K₄HfS₄ (P4̄2₁c, #114) by r2SCAN+rVV10 -> computed bandgap 3.54 eV
Cr2NCl (Pna21) by r²SCAN -> cell volume per atom 17.1 Å³/atom